DFT results

We ran r2SCAN shifted to the HSE06 gap on RbHB2P2O9 in P21/c and found that its refractive index at 33° from [001] at a wavelength of 589 nm is 1.54, its n(589 nm) at 40° from the a axis is 1.55 and its n (E ∥ b, λ = 589 nm) is 1.56.
We ran r2SCAN+U shifted to the HSE06 gap on HgNiGe2O6 in C2/c, no. 15 and found that its n(589 nm) at 21° from the a axis is 1.96, its n (E ∥ b, λ = 589 nm) is 1.99 and its refractive index at 39° from [001] at a wavelength of 589 nm is 2.06.
We ran r2SCAN+rVV10 shifted to the HSE06 gap on K2SrThS4 in P2/m, no. 10 and found that its refractive index at 37° from [001] at a wavelength of 589 nm is 2.10, its n (E ∥ b, λ = 589 nm) is 2.21 and its n(589 nm) at 19° from the a axis is 2.23.
We ran r2SCAN+rVV10 shifted to the HSE06 gap on SrInBi in P3m1, no. 156 and found that its real part of the refractive index at 589 nm with the electric field perpendicular to c is 4.63 and its refractive index n_c at 589 nm is 4.16.
We ran r2SCAN+rVV10 shifted to the HSE06 gap on Ca2MgSb2 in Cmc21 and found that its index of refraction for a-polarized light (589 nm) is 3.71, its n (E ∥ b, λ = 589 nm) is 3.84 and its refractive index n_c at 589 nm is 3.62.
When C9H14N3O10S3Sm in P-1 is calculated with r2SCAN+rVV10 shifted to the HSE06 gap, the refractive index at 34° from [001] at a wavelength of 589 nm is 1.66, the n(589 nm) at 46° from the a axis is 1.84 and the refractive index n at 47° from [010] (λ = 589 nm) is 1.93.
We ran r2SCAN shifted to the HSE06 gap on Li2NpSe3 in Cmmm, no. 65 and found that its index of refraction for a-polarized light (589 nm) is 2.88, its n (E ∥ b, λ = 589 nm) is 2.56 and its refractive index n_c at 589 nm is 2.84.
We ran r2SCAN shifted to the HSE06 gap + SOC on Ra3PbS4 in Pmmm, no. 47 and found that its index of refraction for a-polarized light (589 nm) is 2.67, its n (E ∥ b, λ = 589 nm) is 3.03 and its refractive index n_c at 589 nm is 2.59.
We ran r2SCAN+rVV10 shifted to the HSE06 gap on AgNbBr6 in R-3, no. 148 and found that its real part of the refractive index at 589 nm with the electric field perpendicular to c is 3.43 and its refractive index n_c at 589 nm is 4.28.
When K3PO3S in P2_1/m, no. 11 is calculated with r2SCAN shifted to the HSE06 gap, the refractive index at 47° from [001] at a wavelength of 589 nm is 1.66, the n (E ∥ b, λ = 589 nm) is 1.66 and the n(589 nm) at 36° from the a axis is 1.75.
When MgCoTi(PO4)3 in R3c, no. 161 is calculated with r2SCAN+U shifted to the HSE06 gap, the real part of the refractive index at 589 nm with the electric field perpendicular to c is 1.92 and the refractive index n_c at 589 nm is 1.89.
When tetragonal silver monoxide is calculated with r2SCAN shifted to the HSE06 gap, the real part of the refractive index at 589 nm with the electric field perpendicular to c is 3.46 and the refractive index n_c at 589 nm is 3.50.